Simulation summary

Q: What does rev-vdW-DF2 give for (CH3)2NNH2* dissociation into N(CH3)2* and NH2* on Pt(111) (remark: this method missed its lab check; no saddle was found on the path)?
A: The barrier along the proposed path, relative to the adsorbed reactant is 0.59 eV and the apparent barrier along the proposed path, referenced to the gas-phase reactant is -1.15 eV.

Task: estimate the GGA-PBEsol result for the band of the antisymmetric W-F stretch of F bonded to W (one mode per cell) at the reacting site before the step WF4* → WF3* + F* (earlier: WF6 dissociates at its bond to F, then the fragment gives F to the face) on adsorbate-free Ru(0001) (1.0 nm² supercell) (remark: such values missed their lab check in r2SCAN+rVV10).
Answer: harmonic wavenumber 662 1/cm

Task: estimate the HISS result for a Ge dangling bond (backed by three O) near the interface of nitrided GeO2 on Ge(001) (5.1 Å into the amorphous GeO2 from interface 1, total charge 0, reaction: Ge• + H2O → Ge-OH + H) (remark: one path at one site in one model; the released atom ends up bonded, not free; an end point may not be fully relaxed; more than one step, with one saddle converged; not checked against measurements).
Answer: E<sub>TS</sub> relative to neutral DB + H<sub>2</sub>O(g) 1.61 eV

Task: estimate the PBEsol on HSE06 geometries result for the Mn interstitial in zinc blende Si<sub>0.5</sub>Ge<sub>0.5</sub> (an ordered alloy, charge +1, spin 2, about C3v symmetry, nucleus: Ge with 4 Si at 2.39 to 2.40 Å, 4.9 Å from the atom with the most spin, mean of 3 alike).
Answer: spin density integrated over the atom's Voronoi cell 0.022 electrons

Q: What does r2SCAN molecular dynamics give for the recoil ejection of SiH2F from the surface of HF-treated Si(111) (starting termination of one H per top Si, uptake of 3.5 HF per nm²) (4.737 eV of recoil energy imparted along the outward normal to the entire SiH<sub>2</sub>F moiety, attached via 1 Si–Si bond with its Si lying 0.64 Å beneath the topmost atom, 1.15 nm² simulation cell, 0 K, single run)?
A: The potential energy gained by the system at time 13.3 fs is 0.73 eV, the potential energy gained by the system at time 26.8 fs is 1.51 eV, the potential energy gained by the system at time 41.8 fs is 2.08 eV, the potential energy gained by the system at time 61.3 fs is 2.72 eV, the potential energy gained by the system at time 91.3 fs is 3.71 eV and the potential energy gained by the system at time 139.3 fs is 4.06 eV.

Task: estimate the r2SCAN+rVV10 result for a Pt-on-Mg substitution in ordered Mg<sub>0.75</sub>Cd<sub>0.25</sub>Te (space group P-43m) (alloy with ordered site occupancies).
Answer: Pt–Te nearest-neighbour bond length for charge -1 2.67 Å, distance of the Pt atom from the lattice site, charge -1 0.02 Å, Pt–Te nearest-neighbour bond length for charge -2 2.65 Å and distance of the Pt atom from the lattice site, charge -2 0.02 Å

Q: What does HSE06 (partly with r2SCAN force constants) + T-matrix and Boltzmann transport give for W on Ge's site in rutile GeO2 (space group P42/mnm) (charge +2, no free-carrier scattering, 1e20 defects/cm³, 300 K, relaxation-time approximation) (remark: the same calculation in r2SCAN missed its lab check on dopants that give free carriers; the defect's scattering is probably a little low)?
A: The phonon frequency at 50% thermal conductivity accumulation is 3.9 THz and the mean free path below which phonons carry 50% of the heat is 43 nm.

Q: What does r2SCAN ΔSCF give for an O atom (neighbours Zn at 2.02 Å (which has 4 O), Ga at 2.07 Å (5 O), Zn at 2.10 Å (4 O), In at 2.21 Å (5 O); 3.83 Å from the defect) at an O vacancy (charge +2; the missing O was bonded to 4 Zn; nearest metals Zn at 2.0 Å, Zn at 2.1 Å, Zn at 2.1 Å, Zn at 2.3 Å and Ga at 3.3 Å) in non-crystalline In–Ga–Zn oxide with [In]:[Ga]:[Zn] = 5:1:6 (remark: not checked against measurements; a learned potential made the glass; without the cell's charged background, about 0.2 eV higher per unit of positive charge)?
A: The oxygen 1s core-level binding energy minus its mean value in the film without defects is 0.16 eV.

Q: What does HSE06-D3//r2SCAN+rVV10 give for Si<sub>2</sub>Cl<sub>6</sub> adsorbed on bare hexagonal La<sub>2</sub>O<sub>3</sub>(0001) (coverage 0.83 per nm², reacted: split into Si2Cl4 (on La and O) and 2 × Cl (on La), 2 Si-Cl bonds opened) (remark: not checked against measurements; other products may be lower)?
A: The reactive adsorption energy relative to the gas-phase molecule (negative = exothermic) is -5.32 eV.

Q: What does r²SCAN give for a C-on-O substitution next to a Ti-on-Hf substitution in monoclinic HfO<sub>2</sub> (space group P2<sub>1</sub>/c) (net charge +2, at the O lattice position having 3 Hf atoms 2.04 to 2.14 Å away) (remark: such values missed their lab check)?
A: The defect-induced change in the 1s binding energy of one oxygen atom 3.2 Å from the center of the defect (initial-state model, relative to the perfect crystal) is 0.33 eV, the defect-induced change in the 1s binding energy of one oxygen atom 3.3 Å from the center of the defect (initial-state model, relative to the perfect crystal) is 0.47 eV, the initial-state ΔE<sub>B</sub>(O 1s) w.r.t. perfect crystal (avg. of 2 atoms at r = 3.4 Å from defect center, lower-valued of 2 site types at this r) is 0.41 eV, the initial-state O 1s core-level binding energy shift relative to the pristine crystal for an atom 3.4 Å from the defect center (higher value of 2 inequivalent site types at that distance) is 0.51 eV and the defect-induced change in the 1s binding energy of one oxygen atom 4.2 Å from the center of the defect (initial-state model, relative to the perfect crystal) is 0.70 eV.

Q: What does r²SCAN give for BAs (F-43m) at 6.25% Ge occupancy of the B site (2.3×10²¹ Ge atoms per cm³) (neutral dopants in a periodic supercell, undoped r2SCAN lattice parameters, without SOC) (remark: not checked against measurements)?
A: The VBM shift upon doping, with host-core alignment is -0.061 eV, the retained spectral weight at the valence band maximum (VBM) is 98 %, the germanium character of the valence band edge is 4.1 %, the change in CBM energy due to doping, with the host atom cores as reference is -0.209 eV, the CBM spectral weight is 95 % and the CBM weight on Ge is 9.0 %.

Task: estimate the rev-vdW-DF2 result for an Nb_6 cluster adsorbed on the α-cristobalite SiO<sub>2</sub>(101) surface at a coverage of 4.9 single silanols/nm² (before reaction with the surface) (remark: the same calculation in r2SCAN+rVV10 missed its lab check; rests on an intact structure that is metastable against reacting with the surface; the flat form isn't level).
Answer: flat-lying to heaped or upright conversion energy -2.59 eV